At the DFT (r2SCAN) level, the N_C-Al_C associate in C in Fd-3m, #227 (charge -2, Cs symmetry, atom: the defect's N, with 2 C and 1 Al as neighbours) shows a maximum eigenvalue of the atom's 3×3 on-site Hessian block (all other atoms frozen) of 71.3 eV/Å², an intermediate principal value of the onsite force-constant tensor Φii (all other atoms clamped) of 60.7 eV/Å² and a smallest eigenvalue of the on-site force-constant matrix with all other atoms held fixed of 16.7 eV/Å².
At the harmonic transition-state theory on optB88-vdW//rev-vdW-DF2 level, the breakup of surface-bound RhCl(PF3)2 into adsorbed RhCl(PF3) and PF3 fragments on the (211) face of rhodium already carrying 7.9 CH3 per square nanometer (slab area 1.78 × 10⁻¹⁴ cm² per cell) (remark: the same calculation in rev-vdW-DF2 missed its lab check on clean surfaces' barriers; the layer rearranges into a higher form than its reference, and a lower one may exist; a pose with a barely broken bond is lower; an adsorbed state may be short-lived; the search may have missed a lower arrangement of the layer; only an estimate, as no saddle converged; may be too fast, as any rise to the separated fragments isn't counted) shows a log10 k_fwd (s⁻¹) at 200 °C of 12.2, a log10 k_fwd (s⁻¹) at 300 °C of 12.3 and a log10 k_fwd (s⁻¹) at 400 °C of 12.4.
At the r2SCAN+rVV10 level, the band of the O-H stretch of hydrogen-bonded OH bonded to Si (the lower in wavenumber of 2 such; one mode per cell) at the reacting site before the step O-H* + SiMe3(NEt2) → O-SiMe2(NEt2)* + CH4 on amorphous SiO2 with 4.1 OH per nm² (1.5 nm² cell) (remark: not checked against measurements; one small patch, and a learned potential made the glass) shows an IIR per cell (E ⊥ surface) of 0.1 km/mol.
According to r2SCAN+rVV10, a Zn atom (in C2H5Zn; bonded to C, and to 2 O of the surface) of the adsorbed product of the step O-H* + ZnEt2 → O-ZnEt* + C2H6 on HfO2 (amorphous, 6.7 surface OH per nm²) (0.84 nm⁻² coverage) (remark: one small patch, and a learned potential made the glass; the product may have lower forms) has a d(Zn–C) of 1.94 Å, a minimum adsorbate–substrate bond length d(Zn–O) of 1.95 Å, a longest Zn–O(surf) bond length of 2.00 Å and a height above the topmost non-hydrogen atom of the adsorbate-free surface of -0.3 Å.
At the PBEsol on HSE06 geometries level, Au on Mg's site in MgO in Fm-3m (charge 0, spin 1/2, about D4h symmetry, nucleus: Mg with 6 O at 2.04 to 2.11 Å, 4.24 Å from the atom with the most spin, mean of 4 alike) (remark: the isotropic part lacks core polarization) shows an isotropic hyperfine constant a(²⁵Mg) of -3.68 MHz and a ²⁵Mg axial hyperfine parameter b (A∥ = a + 2b) of -0.46 MHz.
According to r2SCAN + T-matrix and Boltzmann transport, W_In in InAs (q = +1, 2 unpaired spins, without phonon-carrier scattering) (remark: this method missed its lab check on dopants that give free carriers; the defect's scattering is probably a little low; leaves out scattering by the defect's spin or reorientation; the host's gap nearly or wholly closes in this functional) has a κL at 300 K with 1 × 10¹⁷ defects/cm³ of 24.2 W m-1 K-1, a κph (T = 300 K, n_def = 1 × 10¹⁸ cm⁻³) of 24.1 W m-1 K-1, a lattice thermal conductivity κl (300 K, 1e19 defects/cm³) of 23.2 W m-1 K-1, a lattice contribution to the thermal conductivity at 300 K with 1 × 10²⁰ defects per cm³ of 18.0 W m-1 K-1 and a 300 K lattice thermal conductivity at a defect density of 1E21 cm-3 of 8.75 W m-1 K-1.
According to HSE06 ΔSCF on r2SCAN+rVV10 geometries, a C atom (bonded to 2 H and 2 C) of intact adsorbed EtCOOH on pristine p(2×2)-reconstructed Ge(100) with buckled dimers (0.78 nm⁻² coverage) (remark: less sure, as electrons probably drifted into a level that the hole pulls down) has a C 1s core ionization energy (relative to the vacuum level of the surface with no adsorbate, calibrated using one experimental peak) of 290.97 eV.
At the r2SCAN+rVV10 with HSE06 band edges level, Pb_Ga in AlGaSb2 in P-4m2, #115 (alloy with ordered site occupancies) (remark: this method missed its lab check) shows a highest stable charge state of 1 e and a q_min (lowest stable charge state) of 0.00 e.
According to PW6B95-D3(BJ)//ωB97X-D3(BJ), the exchange reaction Ta(CH3)2I3(g) + Al(CH3)3(g) → Ta(CH3)3I2(g) + Al(CH3)2I(g) (remark: not checked against measurements) has a molar reaction enthalpy ΔrH at T = 298 K of -13.3 kJ mol⁻¹.
At the hybrid DFT (HSE06) level, substitutional Y on the Mo site with an adjacent H adatom in freestanding single-layer 2H-MoS2 (remark: the same atoms are lower as another defect; a charge is only barely stable; such values missed their lab check) shows an ε(+/0) − Ev of 0.13 eV, an Ec − ε(+/0) of 2.09 eV and a vacuum-referenced (+1/0) charge transition level of -6.25 eV.
According to HISS, a V_As–H pair near the Al2O3/In0.5Ga0.5As(001) heterointerface, cation-terminated substrate (2.0 Å inside In0.5Ga0.5As from interface 1, the cation-terminated top In0.5Ga0.5As (001) surface capped by Al2O3) (remark: one site in one model; the passivant doesn't stay bonded at the defect; includes a wider rearrangement of the stack; its depth differs with its charge; not checked against measurements) has a H binding energy at fixed charge state q = +2 (free-atom reference, positive = bound) of 3.37 eV.
At the DD-r2SCAN level, F on O's site next to Ge on Y's site in cubic Y2O3 in Ia-3 (in its lowest form at each charge) (remark: not checked against measurements) shows a relaxation volume in charge state +2 with the Fermi level at the valence band maximum of -9.4 Å3, a charge-state +2 relaxation volume, Fermi level pinned to the conduction band edge of -0.1 Å3, a biaxial strain coefficient of the defect formation energy ((001) plane, tensile positive), lowest value over all orientations, charge state +2, Fermi energy at the valence-band edge of 66 meV/%, a maximum dE_f/dε over defect orientations for biaxial tensile strain in the (001) plane, q = +2, EF at the VBM of 105 meV/%, a strain derivative of the defect formation energy for uniaxial stress along [110] (tensile strain positive), charge state +2, EF at the VBM, minimum over defect orientations of 5 meV/% and a formation energy change per unit tensile strain under [110] uniaxial stress, highest value over orientations, q = +2, EF at the valence band maximum of 52 meV/%.
According to transition-state theory with Eckart tunneling on ωB97M-V//ωB97X-D3(BJ), the gas-phase protolysis NiCp(NO) + CH3OH → Ni(CH3O)(NO) + CpH (remark: this method missed its lab check on rates; spin-contaminated) has a decadic logarithm of the reaction rate constant in cm³ per molecule per second at 100 °C in the high-pressure limit of -28.5, a decadic logarithm of the reaction rate constant in cm³ per molecule per second at 200 °C in the high-pressure limit of -25.2, a decadic logarithm of the reaction rate constant in cm³ per molecule per second at 300 °C in the high-pressure limit of -23.1 and a decadic logarithm of the reaction rate constant in cm³ per molecule per second at 400 °C in the high-pressure limit of -21.5.
At the r2SCAN on HSE06 geometries level, the Te_Si-In_Si associate in Si (charge 0, spin 1/2, about C3v symmetry, nucleus: Si with 3 Si at 2.33 to 2.34 Å and 1 Te at 2.61 Å, with the most spin, mean of 3 alike) (remark: the cell is far too small for this state; the isotropic part lacks core polarization) shows a ²⁹Si isotropic hyperfine coupling constant of -18.2 MHz and an anisotropic ²⁹Si hyperfine constant b (A∥ = a + 2b) of -9.10 MHz.
According to rev-vdW-DF2, H2 adsorbed on Al-terminated γ-TiAl(110) precovered with 10.2 CH3 per nm² (slab area 1.37 × 10⁻¹⁴ cm² per cell) (remark: the surface itself rearranges; the layer rearranges into a lower form than its reference; the layer has a lower arrangement that the search missed; may include a further rebuilding of the surface) has a total net Bader charge summed over the adsorbate atoms of -0.01 e, an adsorption-induced work function shift Δφ of -0.02 eV and a highest-frequency harmonic mode of the adsorbate of 4253 cm⁻¹.
At the DFT (r2SCAN) level, C on Si's site next to a vacancy of Si in beta-Si3N4 in P63/m (in its lowest form at each charge) (remark: the spin is unsure; the supercell may bias an open shell's anisotropy; not checked against measurements) shows a strain derivative of the formation energy in charge state 0 under tensile biaxial strain in the (001) plane of -81 meV/%, a lowest slope of formation energy vs. tensile strain among defect orientations, uniaxial stress along [100], charge 0 of -171 meV/% and a dE_f/dε for uniaxial stress ∥ [100] (ε > 0 in tension, q = 0, max. over orientations) of 135 meV/%.
According to harmonic transition-state theory on optB88-vdW//rev-vdW-DF2, the surface reaction SiH4(a) → SiH3(a) + H(a) on the Si termination of Mo3Si(110) in the presence of 8.9 preadsorbed Si atoms per nm² (slab area 1.35 × 10⁻¹⁴ cm² per cell) (remark: the same calculation in rev-vdW-DF2 missed its lab check on clean surfaces' barriers) has a log10 k_fwd (s⁻¹) at 200 °C of 5.4, a log10 k_fwd (s⁻¹) at 300 °C of 6.4, a log10 k_fwd (s⁻¹) at 400 °C of 7.1, a 300 °C reverse rate constant per site at unit coverages, log10(k/s⁻¹) of 0.7 and a log10 γ at 300 °C, γ = reaction probability per gas-surface collision of -4.4.
At the HISS level, interstitial H near the interfaces of the ZrO2/SiO2 stack on Si(001) (2.7 Å deep in a-SiO2 beyond interface no. 3 (second interface of SiO2 with ZrO2), attached to 1 O at charge state +1, to 1 Si at charge state -1) (remark: one site in one model; shallow levels aren't counted) shows a stable charge state q for EF = EV (Si) of 1 e and an equilibrium defect charge for the Fermi level at EC of Si of -1 e.
At the binary-encounter-Bethe (BEB) theory on G0W0 levels//ωB97X-D3(BJ) level, gaseous WClBr3 (name: tribromochlorotungsten) (remark: not checked against measurements) shows a 70 eV total electron ionisation (EI) cross-section of 21.3 Å², a 100 eV total electron ionisation (EI) cross-section of 20.0 Å², a 200 eV total electron ionisation (EI) cross-section of 15.1 Å², a 500 eV total electron ionisation (EI) cross-section of 8.55 Å² and a 1000 eV total electron ionisation (EI) cross-section of 5.10 Å².
At the ωB97M-V/SMD//B3LYP-D4 level, the intermediate in the aqueous oxidation of the Si-C bond of Si(OH)F2-CH2SiH3 (a cluster model of SiC or SiCO) by H2O2 (3 further explicit waters, etchant at 1 mol/L, multistep oxidation; at this point: adduct) shows a Wiberg bond index (WBI) for the Si-C bond to the departing group of 0.77, an intrinsic atomic orbital (IAO) charge on the Si center of 1.84 e and a leaving-carbon IAO charge of -1.12 e.
At the G0W0@ωB97X-D3(BJ)//ωB97X-D3(BJ) level, gaseous ScCl3(OH2) (name: aquatrichloroscandium) (remark: not checked against measurements) shows an IE of occupied level 7, numbered from the top with degenerate levels merged of 18.3 eV, an IE of occupied level 8, numbered from the top with degenerate levels merged of 21.9 eV, an IE of occupied level 9, numbered from the top with degenerate levels merged of 23.9 eV and an IE of occupied level 10, numbered from the top with degenerate levels merged of 35.4 eV.
According to DFT (r2SCAN), N on C's site next to interstitial N in 4H-SiC in P63mc (on the quasi-cubic site of C, net spin 0 μB at charge +2 and 1 μB at charge +1) (remark: the pair isn't bound at some charges; such barriers missed their lab check, and real ones can be far lower) has a classical hole-capture energy barrier from the crossing of the configuration-coordinate curves, initial charge +1 of 0.07 eV and an Eb (Marcus), hole capture, q = +1 of 0.07 eV.
At the LC-ωPBE-D3(BJ)/SMD//B3LYP-D4 with no outer waters level, the reaction [B(H2PO4)(OH)2] + H3PO4 ⇌ [B(H2PO4)2(OH)(H2O)] in aqueous solution (ligand, in any protonation state: phosphate) (remark: not checked against measurements, and ωB97M-V/SMD's mean absolute error on binding constants is 9.3 log units) shows a decadic logarithm of Keq at 25 °C of -0.8.
At the HSE06 ΔSCF on r2SCAN geometries level, an In atom (neighbours O at 2.07, 2.08, 2.08, 2.17 and 2.17 Å; nearest metal Ga at 3.08 Å) in a-InGaO (In:Ga = 1:1) (quenched sample no. 6, free of defects) (remark: not checked against measurements; a learned potential made the glass) shows an EB(In 3d) − ⟨EB(In 3d, defect-free film)⟩ of 0.12 eV.
At the DFT (r2SCAN) level, an O atom (bonded to 1 In and 3 Zn; to 2 In and 2 Zn without the defect; 2.68 Å from the defect) at an O vacancy (charge +2; the missing O was bonded to 4 Zn; nearest metals Zn at 1.5 Å, Zn at 1.9 Å, Zn at 2.8 Å, Zn at 2.9 Å and Zn at 3.0 Å) in a-InZnO (In:Zn = 1:3) (remark: such values missed their lab check; a learned potential made the glass; includes a lasting rearrangement of the glass) shows a ¹⁷O C_Q of -3.00 MHz and an electric-field-gradient (EFG) asymmetry η of 0.44.
According to DFT (PBEsol), Re randomly substituted for Al in ScAl3 in Pm-3m, #221 (Al-site fraction 4%, overall site fraction 2.9/100) has a smallest nearest-neighbour separation between rhenium atoms of 2.80 Å, a minimum interatomic distance r_min for Re-Sc pairs of 2.82 Å, a minimum interatomic distance r_min for Re-Al pairs of 2.72 Å, a smallest nearest-neighbour separation between scandium atoms of 4.01 Å, a minimum interatomic distance r_min for Sc-Al pairs of 2.79 Å and a smallest nearest-neighbour separation between aluminum atoms of 2.68 Å.
According to HSE06 (partly with r2SCAN force constants) + T-matrix and Boltzmann transport, Ni_i in beta-Ga2O3 in C2/m, #12 (within the relaxation time approximation at 300 K, 1 × 10^20 defects per cm^3, each with charge +2 and 2 unpaired electrons, no scattering by free carriers) (remark: the same calculation in r2SCAN missed its lab check on dopants that give free carriers; the defect's scattering is probably a little low; leaves out scattering by the defect's spin or reorientation) has a phonon frequency at 50% cumulative lattice thermal conductivity of 1.9 THz and a phonon mean free path Λ corresponding to a normalized cumulative thermal conductivity of 50% of 85 nm.
At the HSE06 on r2SCAN geometries level, a Zn atom (bonded to 5 O; 3.90 Å from the defect) at an O vacancy (charge 0; the missing O was bonded to 3 In and 1 Ga; nearest metals In at 1.5 Å, Ga at 1.8 Å, In at 2.3 Å, In at 2.4 Å and Zn at 3.0 Å) in amorphous indium gallium zinc oxide with an atomic ratio of In:Ga:Zn = 3:1:2 (remark: such values missed their lab check; a learned potential made the glass; it may ionize in a larger cell; the sign means little, as η is near 1) shows a ⁶⁷Zn NQCC (C_Q) of -14.4 MHz.
According to r2SCAN+rVV10//rev-vdW-DF2, the reaction CuI* + Al* → AlI* + Cu* on Cu(111) (remark: the same calculation in rev-vdW-DF2 missed its lab check; the saddle is only one stage's, and another may be higher; a lower minimum lies just before the saddle; DFT didn't follow the whole path; the top lies below the separated reactants or products) has an activation energy relative to the separately adsorbed reactants of -0.06 eV.
According to r2SCAN-D4//ωB97X-D3(BJ), the gas-phase oxidative addition CuCp + H2O → CuHCp(OH) (remark: the same calculation in ωB97M-V missed its lab check on activation energies) has an enthalpy of activation at 298 K (singlet pathway, from separated reactants) of 6.2 kJ mol⁻¹.
According to DFT (PBEsol), MgF2 in P42/mnm, #136 (rutile-type, [010] shear of (001) planes, otherwise stress-free) (remark: the same calculation in r2SCAN missed its lab check) has an ideal shear strength (first maximum of the true stress) of 15.3 GPa.
According to rev-vdW-DF2, an ordered monolayer of the thiol C4H10S (R-SH → RS* + ½ H2, R = butyl) on Pd(111) (clean surface) (4.36 molecules/nm², 2 per cell) (remark: this kind of calculation missed its lab check; r2SCAN+rVV10's magnetism here may be an artefact) has an adlayer thickness from the outermost atom of the uncoated surface to that of the adsorbates, disregarding hydrogen of 5.6 Å.